Calculated properties

(210)-oriented copper surface [Fm-3m], 16.0 Å slab model cleaved across an interlayer gap of 0.80 Å, relaxed with (1×1) periodicity, Cu atom nearest the vacuum by r2SCAN -> vertical shift from the bulk lattice site (positive towards the vacuum) -0.13 Å, displacement parallel to the surface from the ideal bulk site 0.02 Å, partial charge from Bader analysis 0.00 e, d_min(Cu-Cu) 2.409 Å
gaseous HF, name: hydrogen fluoride by ωB97M-V without VV10//ωB97X-D3(BJ) -> μ 1.83 D
H-precovered 4H-SiC(000-1) surface with bilayer steps, bare only where the reaction needs open sites, reaction H(g) + CH3* → CH2* + H2(g) (abstraction by a radical) at a surface Si atom at a step's edge, next to an H-covered Si atom, in-plane cell area 2.62 nm² by ωB97M-V//r2SCAN+rVV10 (remark: r2SCAN+rVV10 missed its lab check on barriers; a barrierless path may exist) -> transition-state energy relative to the adsorbed state 0.35 eV, transition-state energy relative to the separated reactants 0.39 eV, reverse barrier from the adsorbed products 0.57 eV, overall barrier height, largest energy difference between any state and a later, higher one, counting desorption 0.39 eV
a-SiO2 with an OH site density of 4.1 sites/nm², MoCl5 adsorbed on a full inhibitor layer of CF3COOH (bound by CF3COOH + OH* → C2O2F3* + H2O; 3.4 per nm²), less one molecule per cell,, lateral cell area: 1.45 nm² by transition-state theory on optB88-vdW//r2SCAN+rVV10 (remark: not checked against measurements; one patch of a glass that a learned potential made; the slab has a lower form; with estimated vibrations) -> Arrhenius activation energy of molecular desorption at 400 °C 0.74 eV, decadic logarithm of the molecular desorption rate constant in s⁻¹ at 250 °C 9.4, decadic logarithm of the molecular desorption rate constant in s⁻¹ at 400 °C 11.0, decadic logarithm of the molecular desorption rate constant in s⁻¹ at 550 °C 12.0
non-crystalline In–Ga–Zn oxide with [In]:[Ga]:[Zn] = 5:1:3, In atom (bonded to 5 O; to 6 O without the defect; 2.62 Å from the defect) at interstitial H (charge -1; as a hydroxyl; nearest metals Zn at 2.4 Å, In at 2.5 Å, In at 2.6 Å, In at 2.9 Å and In at 3.1 Å) by HSE06 on r2SCAN geometries (remark: such values missed their lab check, which had only other elements; a learned potential made the glass; it may ionize in a larger cell; metals trap two of the electrons, and in HSE06 such forms are almost never as stable as charge +1; includes a lasting rearrangement of the glass) -> ¹¹⁵In nuclear quadrupole coupling constant (C_Q) 144 MHz
OH-terminated Si(111) (one OH per surface Si atom), C atom (in C3H9Si; bonded to 3 H and Si; one of 3 alike) of the adsorbed product of the step O-H* + SiMe3(NMe2) → O-SiMe3* + HNMe2, areal coverage of 0.87 per square nanometer by r2SCAN ΔSCF on r2SCAN+rVV10 geometries (remark: its lab check passed, but had no case like this; an idealized termination; the product may have lower forms) -> C 1s XPS peak position on a binding-energy scale zeroed at the adsorbate-free surface's vacuum level and calibrated with one measured line 288.53 eV
adsorbate-free W (110) facet, surface W atom (bonded to 10 W, and to O of the adsorbate; 0.1 Å above the adsorbate-free surface's top heavy atom; one of 2 alike) beside reacted MoO2Cl2 (split into ClMoO2 (on W) and Cl (on W)), areal coverage of 0.88 per square nanometer by RPBE ΔSCF on r2SCAN+rVV10 geometries (remark: its lab check passed, but had no case like this; other products may be lower) -> binding energy Eb of the tungsten 4f7/2 level with respect to the Fermi energy after calibration to one experimental line 31.48 eV, W 4f7/2 relative binding energy (substrate line set to zero) 0.08 eV
the gas-phase oxidative addition Mo(CH2CHCH2)Cp(CO) + H2 → MoH2(CH2CHCH2)Cp(CO) by ωB97X-D3(BJ) -> singlet TS entropy with respect to the isolated reactants (step 2 of 2, 298 K, 1 bar) -124.5 J/(mol K), ZPE(TS) − ΣZPE(separated reactants) for step 2 of 2 on the singlet path 13.6 kJ mol⁻¹
gaseous NiCp, name: (cyclopentadienyl)nickel by binary-encounter-Bethe (BEB) theory on Hartree-Fock orbitals with an ωB97M-V threshold (remark: not checked against measurements; Hartree-Fock's electronic state may differ from DFT's) -> total electron-impact ionization cross section at 50 eV 13.2 Å², total electron-impact ionization cross section at 70 eV 14.2 Å², total electron-impact ionization cross section at 100 eV 14.1 Å², total electron-impact ionization cross section at 200 eV 11.8 Å², total electron-impact ionization cross section at 500 eV 7.42 Å², total electron-impact ionization cross section at 1000 eV 4.65 Å²
one K atom on free-standing pristine monolayer 1H-MoTe2 by rev-vdW-DF2 on r2SCAN+rVV10 geometries (remark: the same calculation in r2SCAN+rVV10 missed its lab check) -> binding energy at the most stable site, relative to the free atom (positive = bound) 1.20 eV, saddle-point energy for permeation relative to the free atom 4.17 eV
F dopant at the O site of amorphous In-Zn-O with cation ratio In:Zn = 1:1, on a threefold-coordinated O site with Zn (1.87, 1.95 Å) and In (2.03 Å) neighbors in the pristine host by DD-PBE0 (remark: a learned potential made the glass; not checked against measurements; one site in one model) -> incorporation energy of ½F2 into the O vacancy (initial charge 0, final charge +1, Fermi energy at the CBM, negative if exothermic) -3.55 eV, incorporation energy of ½F2 into the O vacancy (initial charge +2, final charge +1, Fermi energy at the CBM, negative if exothermic) -4.33 eV
H-terminated Si0.5Ge0.5(100)-(2×1) surface with one H per dimer atom, etch step (*Ge)Ge(OH)3 + H2O(g) → *GeH + Ge(OH)4(g) (H2O breaking the last Ge-Ge back bond; once the site has reacted with 2 H2O), lateral cell area of 1.22 nm² by transition-state theory on HSE06-D3(BJ)//r2SCAN+rVV10 (remark: r2SCAN+rVV10 missed its lab check on barriers; one random arrangement of the alloy) -> log10(rate/s⁻¹) per free site, from the gas at 1 Torr and 25 °C -19.9, log10(rate/s⁻¹) per free site, from the gas at 1 Torr and 250 °C -10.7, log10(rate/s⁻¹) per free site, from the gas at 1 Torr and 600 °C -5.7, log10 of the first-order rate constant in s⁻¹ for reaction of the adsorbed reactant at 25 °C -16.0, log10 of the first-order rate constant in s⁻¹ for reaction of the adsorbed reactant at 250 °C -4.2, log10 of the first-order rate constant in s⁻¹ for reaction of the adsorbed reactant at 600 °C 2.1
beta-silicon nitride, As_{Si} center, spin-polarized, total moment 1 μB at charge state 0 and 0 μB at charge state -1, not the lowest-energy structure but a metastable one at charge state -1 by HISS (remark: one charge is never the lowest (negative U); such values missed their lab check) -> E(q = 0, Req of q = -1) − E(q = 0, Req of q = 0) 1.54 eV, E(q = -1, Req of q = 0) − E(q = -1, Req of q = -1) 1.45 eV
IGZO [P2/m], N_{O}-N_{O} associate, Ga and Zn ordered in rows, charge +3, spin 1/2, on the O site with 2 Ga and 2 Zn at a mean 1.99 Å and the O site with 1 Ga and 3 In at a mean 2.15 Å, about Cs symmetry, nucleus: Ga with 3 O at 1.80 to 1.83 Å and 1 N at 1.98 Å, 2.47 Å from the atom with the most spin by r2SCAN on HSE06 geometries -> spin density integrated over the atom's Voronoi cell 0.051 electrons
gas-phase reaction CH3NCH2 → CH2N + CH3 by a collision-limit estimate on PBE0-D3(BJ) with Lindemann falloff (remark: not checked against measurements) -> log10 of an upper bound on the rate constant in s⁻¹ at 300 °C, in 100 Pa of N2 -10.9
the aqueous cleavage of the Zr-O bond of Zr(OH)2F-OZr(OH)3 (a cluster model of ZrO2) by F⁻, 3 further explicit waters, etchant at 1 mol/L, a path on which the metal first binds the new group by PBE0-D3(BJ)/SMD//B3LYP-D4 (remark: this method missed its lab check; the metal has fewer neighbors than in many solids, so may react far more easily than its film; the metal may hold too few waters; ωB97M-V's barriers on metals are below measured ones; forms with a further bridge, which can be much lower, were left out) -> activation free energy at 25 °C (largest rise from the reactants or any earlier minimum) 50.8 kJ mol⁻¹, log10 k (Eyring, per bond, k in s⁻¹, 25 °C, 1 M etchant) 3.9